Relaxed structures from a DFT study of gaseous Pd(MeCp)(allyl); name: (allyl)(methylcyclopentadienyl)palladium

They can include metastable forms and fragments. An ion may have rearranged or come apart. Learned potentials proposed many of the starting structures.

The neutral form of Pd(MeCp)(allyl) (9 C, 12 H and 1 Pd atoms, singlet), relaxed in ωB97X-D3(BJ):
22
pbc="F F F"
Pd -0.138 0.633 -0.174
C 0.962 -0.373 1.565
C 0.323 -1.383 0.782
C 1.008 -2.523 0.079
C -1.106 -1.258 0.979
C -1.341 -0.122 1.763
C -0.059 0.468 2.086
H 2.037 -0.243 1.687
H 0.433 -2.851 -0.8
H 1.114 -3.389 0.753
H 2.014 -2.233 -0.259
H -1.859 -1.916 0.544
H -2.312 0.274 2.06
H 0.093 1.34 2.722
C -0.28 2.615 -0.911
C -0.641 1.666 -1.904
C 0.328 0.681 -2.234
H -1.051 3.274 -0.503
H 0.742 3.007 -0.878
H -1.685 1.549 -2.213
H 1.388 0.955 -2.286
H 0.031 -0.168 -2.858

The cation of Pd(MeCp)(allyl) (9 C, 12 H and 1 Pd atoms, charge +1, doublet), relaxed in ωB97X-D3(BJ):
22
pbc="F F F"
Pd -0.219 0.483 -0.278
C 0.651 -0.172 1.711
C 0.529 -1.361 0.902
C 1.638 -2.259 0.473
C -0.87 -1.512 0.584
C -1.596 -0.509 1.269
C -0.646 0.328 1.971
H 1.584 0.22 2.118
H 1.41 -2.756 -0.48
H 1.776 -3.048 1.233
H 2.589 -1.714 0.387
H -1.296 -2.317 -0.014
H -2.678 -0.38 1.266
H -0.893 1.194 2.586
C 0.66 2.254 -1.087
C -0.624 2.095 -1.654
C -0.91 0.855 -2.265
H 0.866 3.098 -0.424
H 1.533 1.804 -1.579
H -1.439 2.769 -1.367
H -0.125 0.327 -2.822
H -1.939 0.598 -2.528

The anion of Pd(MeCp)(allyl) (9 C, 12 H and 1 Pd atoms, charge -1, doublet), relaxed in ωB97X-D3(BJ):
22
pbc="F F F"
Pd 0.08 0.916 -0.194
C 0.913 -0.546 1.364
C 0.124 -1.66 0.935
C 0.629 -2.845 0.156
C -1.203 -1.44 1.366
C -1.263 -0.202 2.05
C 0.046 0.365 2.06
H 2.005 -0.493 1.327
H -0.204 -3.502 -0.144
H 1.338 -3.461 0.743
H 1.153 -2.53 -0.763
H -2.054 -2.09 1.14
H -2.159 0.261 2.472
H 0.359 1.243 2.629
C -0.585 2.853 -1.175
C -0.343 1.777 -2.066
C 0.927 1.192 -2.3
H -1.61 3.213 -1.037
H 0.213 3.563 -0.93
H -1.217 1.286 -2.518
H 1.845 1.767 -2.138
H 1.006 0.333 -2.975
